## HfO4Zr [Pc], C-Ga pair (C_O–Ga_Hf), polar orthorhombic phase, Hf and Zr in alternate (001) planes, charge 0, spin 1/2, on the O site with 2 Hf and 1 Zr at a mean 2.11 Å, about C1 symmetry, nucleus: O with 2 Zr at 2.03 to 2.16 Å and 1 Hf at 2.07 Å, 2.7 Å from the atom with the most spin
HSE06 results
remark: this charge is never the stable one
¹⁷O isotropic hyperfine coupling constant: -12.3 MHz
A_dip(¹⁷O) (A∥ = A_iso + 2A_dip): -4.81 MHz
quadrupolar coupling constant χ of oxygen-17: 1.51 MHz
η: 0.29
site spin magnetisation (Voronoi-cell integration): 0.032 electrons
integrated s spin density inside the atomic PAW sphere: 0.002 electrons

## alpha-Al2O3 [R-3c], La on Al's site next to interstitial O, charge +1, spin 1/2, about C1 symmetry, nucleus: O with 3 Al at 1.81 to 1.93 Å and 1 La at 2.16 Å, 2.4 Å from the atom with the most spin
DD-PBE0 on HSE06 geometries results
¹⁷O isotropic hyperfine coupling constant: -4.43 MHz
A_dip(¹⁷O) (A∥ = A_iso + 2A_dip): -3.48 MHz
quadrupolar coupling constant χ of oxygen-17: 3.38 MHz
site spin magnetisation (Voronoi-cell integration): 0.016 electrons

## monoclinic HfO2 [P21/c], In on Hf's site next to Sc on Hf's site, charge -1, spin 1/2, about C1 symmetry, nucleus: O with 2 Hf at 2.02 to 2.09 Å and 1 In at 2.10 Å, 2.67 Å from the atom with the most spin
PBEsol on HSE06 geometries results
remark: a lower, rearranged state exists
¹⁷O isotropic hyperfine coupling constant: -4.79 MHz
A_dip(¹⁷O) (A∥ = A_iso + 2A_dip): -5.59 MHz
quadrupolar coupling constant χ of oxygen-17: -2.17 MHz
site spin magnetisation (Voronoi-cell integration): 0.034 electrons

## m-O2Zr, Pt on the Zr site (Pt_Zr), charge +2, spin 1, about C1 symmetry, nucleus: O with 3 Zr at 2.05 to 2.20 Å, 2.76 Å from the atom with the most spin
PBEsol on HSE06 geometries results
remark: a lower, rearranged state exists
¹⁷O isotropic hyperfine coupling constant: -2.30 MHz
A_dip(¹⁷O) (A∥ = A_iso + 2A_dip): -4.20 MHz
site spin magnetisation (Voronoi-cell integration): 0.055 electrons

## monoclinic Ga2O3, Hf-Li pair (Hf_Ga–Li_Ga), charge 0, spin 1/2, on the Ga site with 6 O at a mean 2.00 Å and the Ga site with 6 O at a mean 2.00 Å, about C1 symmetry, nucleus: O with 3 Ga at 1.84 to 1.96 Å, 2.99 Å from the atom with the most spin
PBEsol on HSE06 geometries results
¹⁷O isotropic hyperfine coupling constant: -5.46 MHz
A_dip(¹⁷O) (A∥ = A_iso + 2A_dip): -8.83 MHz
quadrupolar coupling constant χ of oxygen-17: 4.13 MHz
site spin magnetisation (Voronoi-cell integration): 0.055 electrons

## α-quartz GeO2, F-F pair (F_O–F_O), charge +1, spin 1/2, about C1 symmetry, nucleus: O with 2 Ge at 1.75 Å, 1.75 Å from the atom with the most spin
DD-PBE0 on HSE06 geometries results
remark: this charge is never the stable one
¹⁷O isotropic hyperfine coupling constant: -77.2 MHz
A_dip(¹⁷O) (A∥ = A_iso + 2A_dip): -13.8 MHz
quadrupolar coupling constant χ of oxygen-17: -7.39 MHz
site spin magnetisation (Voronoi-cell integration): 0.081 electrons

## rutile TiO2 [P42/mnm], Rh on Ti's site, charge 0, spin 1/2, about C2h symmetry, nucleus: O with 1 Rh at 1.95 Å and 2 Ti at 1.98 to 1.99 Å, 1.95 Å from the atom with the most spin, mean of 2 alike
HSE06 results
¹⁷O isotropic hyperfine coupling constant: -6.61 MHz
A_dip(¹⁷O) (A∥ = A_iso + 2A_dip): -16.5 MHz
quadrupolar coupling constant χ of oxygen-17: -4.49 MHz
η: 0.14
site spin magnetisation (Voronoi-cell integration): 0.096 electrons
integrated s spin density inside the atomic PAW sphere: 0.001 electrons

## C-type O3Y2, Ge-N pair (Ge_Y–N_O), charge +1, spin 1/2, on the Y site with 6 O at a mean 2.28 Å, about C1 symmetry, nucleus: O with 4 Y at 2.19 to 2.31 Å, 4.69 Å from the atom with the most spin
HSE06 results
¹⁷O isotropic hyperfine coupling constant: -3.02 MHz
A_dip(¹⁷O) (A∥ = A_iso + 2A_dip): -1.22 MHz
quadrupolar coupling constant χ of oxygen-17: -0.83 MHz
η: 0.86
site spin magnetisation (Voronoi-cell integration): 0.006 electrons
p contribution to the site's PAW-sphere spin magnetisation: 0.005 electrons

## ZrSiO4 [I41/amd], F on O's site next to a vacancy of O, charge 0, spin 1/2, about Cs symmetry, nucleus: O with 1 Si at 1.63 Å and 2 Zr at 2.14 to 2.26 Å, 3.05 Å from the atom with the most spin, mean of 2 alike
DD-PBE0 on HSE06 geometries results
remark: this charge is never the stable one
¹⁷O isotropic hyperfine coupling constant: -23.8 MHz
A_dip(¹⁷O) (A∥ = A_iso + 2A_dip): -5.39 MHz
site spin magnetisation (Voronoi-cell integration): 0.049 electrons

## GaInO4Zn [P2/m], Al-Li pair (Al_Zn–Li_Zn), Ga and Zn ordered in rows, charge +1, spin 1/2, about C1 symmetry, nucleus: O with 2 Ga at 1.85 to 2.12 Å and 2 Zn at 2.06 to 2.08 Å, 2.6 Å from the atom with the most spin
HSE06 results
¹⁷O isotropic hyperfine coupling constant: -9.54 MHz
A_dip(¹⁷O) (A∥ = A_iso + 2A_dip): -13.6 MHz
quadrupolar coupling constant χ of oxygen-17: -3.20 MHz
η: 0.46
site spin magnetisation (Voronoi-cell integration): 0.074 electrons
integrated s spin density inside the atomic PAW sphere: 0.002 electrons

## hexagonal La2O3 [P-3m1], N on O's site next to N on O's site, charge +3, spin 1/2, on the O site with 4 La at a mean 2.39 Å and the O site with 4 La at a mean 2.39 Å, about Ci symmetry, nucleus: O with 6 La at 2.55 to 2.92 Å, 3.29 Å from the atom with the most spin, mean of 4 alike
PBEsol on HSE06 geometries results
¹⁷O isotropic hyperfine coupling constant: -1.16 MHz
A_dip(¹⁷O) (A∥ = A_iso + 2A_dip): -1.63 MHz
quadrupolar coupling constant χ of oxygen-17: -0.84 MHz
site spin magnetisation (Voronoi-cell integration): 0.012 electrons

## zircon-type HfO4Si, Si-Si pair (Si_Hf–Si_Hf), charge -1, spin 1/2, about C1 symmetry, nucleus: O with 2 Si at 1.66 to 1.67 Å and 1 Hf at 2.31 Å, 1.67 Å from the atom with the most spin
PBEsol on HSE06 geometries results
remark: this charge is never the stable one
¹⁷O isotropic hyperfine coupling constant: -36.7 MHz
A_dip(¹⁷O) (A∥ = A_iso + 2A_dip): -6.24 MHz
quadrupolar coupling constant χ of oxygen-17: -4.51 MHz
site spin magnetisation (Voronoi-cell integration): 0.038 electrons

## alpha-quartz SiO2 [P3221], Tc on Si's site, charge 0, spin 1/2, about C2 symmetry, nucleus: O with 2 Si at 1.61 Å, 3.95 Å from the atom with the most spin, mean of 2 alike
PBEsol on HSE06 geometries results
remark: the ground state is unsure
¹⁷O isotropic hyperfine coupling constant: -0.55 MHz
A_dip(¹⁷O) (A∥ = A_iso + 2A_dip): -0.40 MHz
quadrupolar coupling constant χ of oxygen-17: -5.10 MHz
site spin magnetisation (Voronoi-cell integration): 0.002 electrons

## MgO, B-vacancy pair (B_Mg–v_O), charge 0, spin 1/2, about Cs symmetry, nucleus: O with 5 Mg at 1.96 to 2.05 Å, 2.81 Å from the atom with the most spin, mean of 2 alike
r2SCAN on HSE06 geometries results
remark: in a test radical the isotropic part was over 25% off the all-electron value
¹⁷O isotropic hyperfine coupling constant: -28.8 MHz
A_dip(¹⁷O) (A∥ = A_iso + 2A_dip): -4.78 MHz